Simulation summary

thermal ALD Ir on Ir(100) (precursor: IrCp(CO)2, reactant: H<sub>2</sub>O) (doses: 10 Pa for 2 s then 100 Pa for 10 s, with 5 s purges) was studied in a mean-field microkinetic model on r²SCAN+rVV10//rev-vdW-DF2 (worse than guessing on published processes) (remark: this model missed its lab check; the precursor already loosens a ligand as it lands; the model has no sink for the precursor's carbon, so any that stays limits growth; no growth of Ir, with solid C favoured; that may be false, as this functional puts deposition too far uphill), where its net GPC (Ir, 100 °C) equals 0.00 atoms/nm² and its net GPC (Ir, 200 °C) equals 0.00 atoms/nm².